Compound, Symmetry, Case, Method, Mean lattice thermal conductivity at 300 K by the Boltzmann equation in r2SCAN [W/(m K)], Lattice thermal conductivity in r2SCAN at 300 K in the worst direction [W/(m K)], Ratio of the lattice thermal conductivity in r2SCAN at 300 K in the best direction to that in the worst, "Mean width of the phonons, as a share of their frequency, in r2SCAN at 300 K [%]", Share of the lattice thermal conductivity that is tunnelling between modes at 300 K by the Boltzmann equation in r2SCAN [%]
BaSr₄O₅, R3̄m, temperature: 300, Boltzmann equation in r2SCAN, 4.66, 4.17, 1.18, 3.4, 7.22